MgCd3S3Se (Pm), substitutional phosphorus impurity at the sulfur site (site 3 of 3), substituted fraction x = 1/12 / DFT (r2SCAN) / lattice constant a: 6.808 Å / lattice constant b: 4.123 Å / lattice constant c: 7.279 Å / mean distance from the doped site to its 4 nearest neighbours: 2.507 Å / change in volume per atom: 0.116 %
SrLaTi2O6 (I-42m) / DFT (PBEsol) / density of states within about 0.4 eV of the Fermi level: 0.284 states/eV per atom
MgCdO2 (Pmmn), (010) facet, film thickness 4.5 Å / DFT (r2SCAN) / ionization potential: 5.1 eV
SrAgBiSe3 (P2_1/m), substitutional antimony impurity at the bismuth site, substituted fraction x = 1/4 / HISS / theoretical widest gap near the Fermi level: 1.721 eV / theoretical gap between filled and empty levels: 1.721 eV
alpha-cristobalite silica, (101) facet, film thickness 8.2 Å / DFT (r2SCAN) / ionization potential: 9.0 eV [expt.: SiO2 (amorphous): ionisation energy = 9.4 eV]
FeCo3Pd2 (P3m1) / DFT (LDA) (remark: doubtful: it includes the strain energy of another functional's geometry) / formation energy: 0.1 eV per atom
Sr2PtAl (R3m) / DFT (r2SCAN) / volume: 34 Å³ per atom
KCNSe (P2_1/c), (010) facet, film thickness 3.7 Å / HSE12 / theoretical smallest direct gap: 4.760 eV
Ba4Cu4Co2O4SeS3 (Amm2) / PET-OMat-S (machine-learned potential) (remark: doubtful: it relaxed to a cell whose proportions differ from the given one's by over 8%) / volume: 18 Å³ per atom
rock-salt scandium monoselenide, substitutional indium impurity at the scandium site, substituted fraction x = 1/16 / DFT (r2SCAN) (remark: doubtful: it includes the strain energy of another functional's geometry) / substitution energy: 2.8 eV
TiMoC (R3m), substitutional sulfur impurity at the carbon site (site 2 of 2), substituted fraction x = 1/8 / MS-PBEl (remark: doubtful: it includes the strain energy of another functional's geometry) / substitution energy: 0.9 eV
SrAuP (Immm), (100) facet, film thickness 6.4 Å / DFT (PBEsol) / density of states within about 0.2 eV of the Fermi level: 0.326 states/eV per atom